GGA-PBEsol run on a single Ru adatom on Cu(100) (remark: the same calculation in r2SCAN+rVV10 missed its lab check on metal adatoms) finished: adatom binding energy relative to the free atom (negative = bound) = -4.521 eV